Computed values

bare Ni(111), ordered monolayer of the alkyne C14H26 (R-C≡CH → RCC* + ½ H2, R = dodecyl), 4.81 molecules per nm², 1 per cell by BEEF-vdW on rev-vdW-DF2 geometries (remark: this kind of calculation missed its lab check; such changes were mostly too negative) → work function shift ΔΦ on coating -1.30 eV
alpha-quartz germania, (Hf_{Ge} + P_{Ge}) complex, charge +1, C1 symmetry, local vibrational mode: the highest of 9, mainly a stretch of O-P by RPBE at r2SCAN's lattice (remark: its lab check passed, but had no case like this) → harmonic frequency ω 1078 cm⁻¹
Si₂₈B₂₄N₅₄C₈H₁₀ model of amorphous SiBCN with 8 at.% hydrogen, reaction Si-C + CH3OH → Si-OCH3 + H-C of one molecule with one Si-C bond, scission of a representative 1.9 Å bond, with 3 N and 1 C around the attacked silicon and 2 B and 2 Si around the leaving carbon, whose other bonds lie 99°, 107° and 119° from it by r2SCAN+rVV10 (remark: the glass is a bond-switching model; other bonds change too; this glass's gap and easiest reactions may be those of defects; the highest of 2 saddles) → transition-state ΔZPE with respect to the free molecule and the bare glass 0.02 eV
layered hexagonal (held flat) GaN with Li on 8.33% of the cation sites and Zr on 16.7% of the cation sites, stress-free, one quasi-random Ga36Zr8Li4N48 cell by LDA (remark: not checked against measurements) → unit-cell edge length a 3.378 Å, lattice constant c 4.574 Å
interstitial H near the interface of Al2O3 on cation-terminated In0.5Ga0.5As(001), 5.1 Å into the amorphous Al2O3 from interface 1, the upper cation-terminated (001) face of In0.5Ga0.5As against Al2O3, bonded to 1 O at charge +1, bonded to 2 Al at charge -1 by HSE06 (remark: one site in one model; one charge is only metastable; includes a wider rearrangement of the stack; this method missed its lab check) → energy of the +1/-1 transition level relative to the valence-band edge of In₀.₅Ga₀.₅As 2.19 eV, (+1/-1) charge transition level below the CBM of In₀.₅Ga₀.₅As -1.67 eV, (+1/-1) charge transition level above the a-Al₂O₃ VBM 4.33 eV, E_CBM(a-Al₂O₃) − ε(+1/-1) 1.11 eV
AlN(101̄0) with every surface Al capped by one NH₂ and every surface N by one H, reaction N-AlMeCl* + H → N-AlMe* + HCl (ligand's removal by a hydrogen atom; following N-H* + AlMe2Cl → N-AlMeCl* + CH4; the grafted Al is bonded to one N and one NH2 of the surface), 0.93 nm² supercell by RPBE//r2SCAN+rVV10 (remark: not checked against measurements; a lower path may exist; includes a rearrangement after desorption; no saddle was found) → overall activation energy (maximum energy increase from any state to any later state, including desorption) 1.05 eV
zinc-blende GaAs [F-43m], Cu on Ga's site next to Se on As's site, in its lowest form at each charge by HSE06 → minimum principal component of the elastic dipole tensor for q = 0 (positive = expansive) -5.1 eV, intermediate principal elastic dipole component, charge 0 (sign convention: positive = expansive) 0.7 eV, highest principal component of the elastic dipole tensor, P_max (charge state 0, positive for expansion of the host) 0.8 eV
bare Si(100), with buckled dimers (p(2×2)), Mo atom (bonded to 2 O and 2 Cl) of intact adsorbed MoO2Cl2, coverage 0.85 per nm² by r2SCAN ΔSCF on r2SCAN+rVV10 geometries (remark: its lab check passed, but had no case like this; its calibration, in a metal, may not carry over; at best metastable, as a reacted form is lower; less sure, as electrons probably drifted into a level that the hole pulls down; about the mean of a spin-split line; less sure for a transition metal in a compound) → Mo 3d5/2 core-level binding energy (CLBE, from the surface's pre-adsorption vacuum level, aligned to one measured peak) 235.04 eV
ruthenium monosilicide (RuSi) [Pm3̄m], (123)[111̄] shear loading, all other σij = 0 by RPBE (remark: past the first instability in r2SCAN) → shear component of the Cauchy stress at an imposed shear strain of 14% 14.0 GPa, shear component of the Cauchy stress at an imposed shear strain of 17.5% 15.5 GPa, shear component of the Cauchy stress at an imposed shear strain of 21% 16.3 GPa, shear component of the Cauchy stress at an imposed shear strain of 24.5% 16.4 GPa, shear component of the Cauchy stress at an imposed shear strain of 28% 16.0 GPa
β-silicon nitride [P6₃/m], (C_{Si} + Ti_{Si}) complex, charge -1, spin 1/2, about Cs symmetry, nucleus: Ti with 5 N at 1.93 to 2.42 Å, part of the defect and with the most spin by HSE06 (remark: transition-metal guests' couplings missed their lab check; much of the isotropic part may be the PAW potential's error; the orbital term is left out, and may be large) → principal titanium-47 hyperfine parameter closest to zero 9.49 MHz, principal value of A(⁴⁷Ti) with the second-largest magnitude 43.1 MHz, ⁴⁷Ti hyperfine matrix eigenvalue with the largest absolute value 62.2 MHz, core-polarization contribution to the ⁴⁷Ti isotropic hyperfine coupling 54.9 MHz
initially adsorbate-free W(110) slab with F added at an areal density of 1.2 nm⁻², recoil ejection of WF from the surface, collective kick of the WF unit (shared ligands in) along the surface normal, outward, 10 W–W and 1 F–W bonds to the surface, W at −1.62 Å relative to the highest atom, 0.85 nm² cell, 0 K, one 11.43 eV trajectory by r2SCAN molecular dynamics → magnetic moment summed over the atomic spheres of the WF at 173.58 fs 3.71 μB, magnetic moment summed over the atomic spheres of the WF at 229.16 fs 3.89 μB
single W adatom on the Ag(100) surface by transition-state theory on PBEsol with r2SCAN+rVV10's prefactor (remark: the same calculation in r2SCAN+rVV10 missed its lab check on barriers; the prefactor is assumed, and may be tenfold off) → exchange rate per path with a surface atom at 25 °C 180000 s⁻¹, exchange rate per path with a surface atom at 100 °C 4.9e+06 s⁻¹, exchange rate per path with a surface atom at 250 °C 2.1e+08 s⁻¹, exchange rate per path with a surface atom at 400 °C 1.6e+09 s⁻¹
interstitial O in amorphous In-Ga oxide (In:Ga = 3:1), at a site where it rests at charge 0 as a peroxide ion, with O bonded to In at 2.11 Å, In at 2.13 Å, and O bonded to In at 2.12 Å, Ga at 2.14 Å by HSE06 (relaxed in HSE06) (remark: a learned potential made the glass; not checked against measurements, and a related check on crystals missed; one site in one model; includes a lasting rearrangement of the glass) → (0/−1) CTL below the CBM 0.62 eV, (−1/−2) CTL below the CBM 1.05 eV, (0/−2) CTL above the VBM 1.46 eV, (0/−1) CTL above the VBM 1.68 eV, (−1/−2) CTL above the VBM 1.25 eV
SiH₂I₂* → SiH₂I* + I* on Si-terminated CoSi₂(111) with 6.3 I nm⁻² preadsorbed, surface cell area 1.12 nm² by rev-vdW-DF2 (remark: this method missed its lab check on clean surfaces' barriers; the layer has a lower arrangement that the search missed; a lower path may have been missed) → barrier height from the adsorbed reactant to the transition state 1.10 eV, saddle-point energy with respect to the gaseous reactant 0.58 eV
surface step Co(CO)₃(NO)(ads) → Co(CO)₂(NO)(ads) + CO(ads) on Co/Si-terminated CoSi(100) with a preadsorbed Cl coverage of 6.8 nm⁻², surface cell area 1.17 nm² by RPBE//rev-vdW-DF2 (remark: the surface itself rearranges; the layer rearranges into a higher form than its reference, and a lower one may exist) → saddle-point energy with respect to the gaseous reactant 2.47 eV
TaIr [Pmma], (111) top surface, current in that plane and perpendicular to [01-1], single crystal with fully diffuse surfaces by PBEsol + a Boltzmann size-effect model (remark: not checked against measurements; its bulk resistivity comes from a calculation that missed its lab check; the lattice has imaginary phonons at 295 K in one or more functionals) → square-wire resistivity at 295 K and 5 nm linewidth 65.8 micro-ohm cm, square-wire resistivity at 295 K and 10 nm linewidth 55.1 micro-ohm cm, square-wire resistivity at 295 K and 20 nm linewidth 49.7 micro-ohm cm